r2SCAN+rVV10 gives the (0001) surface of Fe4Co3 in R-3m (17.0 Å film) a largest atomic spin magnetic moment of 3.271 Bohr magnetons.
r2SCAN+D3(BJ) predicts that the $\mathrm{Bi_{S}}$ defect (site 6 of 6) in SnTiS$_3$Se in P3m1, #156 (with 5.56% bismuth) has a unit-cell edge length a of 3.606 Å, a unit-cell parameter c of 23.65 Å, an average nearest-neighbor distance at the 3-coordinate dopant site of 2.946 Å and a change in cell volume per atom of 0.613 %.
HISS+SOC gives a neutral La vacancy in LaTiO3 in P-1 (30-atom cell) an electronic DOS in a window of about ±0.4 eV centered on the Fermi energy of 0.112 states/eV per atom.
PET-OMAD-S (machine-learned potential) predicts that MoLaN$_2$ in P4/mmm, #123 has a Hill shear modulus of 88.48 GPa, an E$_{VRH}$ of 221.8 GPa, a Voigt-Reuss-Hill Poisson ratio ν$_{VRH}$ of 0.253, a longitudinal wave velocity of the polycrystalline aggregate of 5.900 km/s, a transverse sound velocity v$_t$ of the polycrystalline aggregate of 3.391 km/s and a Debye temperature derived from elastic moduli of 463.2 K.
r²SCAN predicts that the (110) surface plane of AlRuCrHf in F$\bar{4}$3m, #216 (slab thickness = 11.0 Å) has a surface formation energy of 2.4 J m⁻².
LDA predicts that the (11$\bar{2}$0) surface plane of Al$_2$C in P$\bar{3}$m1, #164 (slab thickness = 6.2 Å) has a work function of 4.5 eV.
PET-MAD-S 1.6 (machine-learned potential) gives ReI$_3$ (trirhenium nonaiodide) in P2$_1$/m, #11 (remark: doubtful: it includes the strain energy of another functional's geometry) a heat of formation of -0.3 eV/atom. As measured, ReI3 (phase not stated) has a formation enthalpy of -10 kJ/mol (single crystal, 298 K).
r²SCAN gives InAg$_6$Sr$_2$ in P$\bar{3}$m1, #164 a unit-cell edge length a of 6.215 Å, a unit-cell parameter c of 6.252 Å, a volumetric mass density of 7.440 g/cc, an average nearest-neighbor distance of 2.932 Å and a shortest interatomic distance d$_{min}$ of 2.815 Å.
HSE06 predicts that the (100) surface plane of ordered In$_{0.2}$Ga$_{0.8}$As in I$\bar{4}$m2, #119 (slab thickness = 4.1 Å) has a surface formation energy of 0.5 J m⁻².
r2SCAN+SOC gives the (100) surface plane of Bi$_2$Ti$_2$Sr$_2$OF$_2$ in I4/mmm, #139 (slab thickness = 8.1 Å) a work function of 2.4 eV.
PBEsol predicts that Rh$_5$Ti in Cmmm, #65 has a Debye temperature derived from elastic moduli of 501.4 K.
PBEsol predicts that Co$_3$Zr$_2$Hf in P$\bar{3}$m1, #164 (remark: doubtful: the cells may be in different spin or electronic states, so their differences needn't come from the stated change) has a net spin moment of 0.0 μB/atom.
HSE06+D3(BJ) predicts that V$_3$WSe$_8$ in Cm, #8 has a net spin moment of 0.2 μB/atom.
r²SCAN predicts that the $\mathrm{Va_{P}}$[0] defect (site 3 of 3) in Ga$_7$P$_3$Sb$_4$ in Cm, #8 (42-atom supercell, referenced to the pure elements) (remark: doubtful) has a formation enthalpy of 2.3 eV.
PBEsol gives the $\mathrm{Bi_{Zr}}$ defect (8-fold site) in Mn5Si3-type Zr$_5$Si$_3$ in P6$_3$/mcm, #193 (1 out of 20) an electronic DOS in a window of about ±0.4 eV centered on the Fermi energy of 0.578 states/eV per atom.
HSEsol gives Ag$_8$AuPt$_2$ in C2/m, #12 an electronic DOS in a window of about ±0.4 eV centered on the Fermi energy of 0.258 states/eV per atom.
rVV10 predicts that a neutral Se vacancy (next to 1 Mo and 2 Re) in Mo3ReS4Se4 in Pmm2 (24-atom cell) (remark: doubtful: the average over energy may be far from the value at the Fermi level itself, and can even change the other way) has an electronic DOS in a window of about ±0.4 eV centered on the Fermi energy of 0.205 states/eV per atom.
rev-vdW-DF2 gives ordered GaSe$_{0.75}$S$_{0.25}$ in Cm, #8 an energy relative to the composition-weighted average of GaSe and GaS in their P63/mmc forms of 5.664 meV per atom.
PBEsol predicts that the $\mathrm{Cs_{Rb}}$ defect in HoNaRb$_2$F$_6$ in I4/m, #87 (1 out of 6) has a net spin magnetisation per cell of 12 Bohr magnetons and a largest atomic spin magnetic moment of 3.857 Bohr magnetons.
HISS+SOC predicts that the (100) surface plane of TaYN$_2$O in Pnma, #62 (slab thickness = 8.5 Å) has a CBM depth below vacuum of 3.2 eV.
rVV10 predicts that a two-dimensional (2D) nanosheet of Pt$_3$VS$_2$Se$_6$ in Pm, #6 (thickness of 2 layers) has a net spin moment of 0.1 μB/atom.
r²SCAN predicts that the (110) surface plane of AlZnPtRu in F$\bar{4}$3m, #216 (slab thickness = 17.0 Å) has a surface formation energy of 2.1 J m⁻².
SOGGA predicts that the $\mathrm{Va_{Pt}}$[0] defect in Pt$_2$CoFe$_5$ in I4/mmm, #139 (32-atom simulation cell) has an electronic DOS in a window of about ±0.4 eV centered on the Fermi energy of 1.139 states/eV per atom, a spin polarisation near the Fermi level of -39.10 %, a net spin magnetisation per cell of 62.32 Bohr magnetons and a largest atomic spin magnetic moment of 2.672 Bohr magnetons.
LDA gives a neutral Pb antisite on the Te site (site 1 of 2) in Pb₃SSeTe in P3m1 (36-atom cell, from the pure elements) (remark: doubtful: it includes the strain energy of another functional's geometry) a formation enthalpy of 2.3 eV.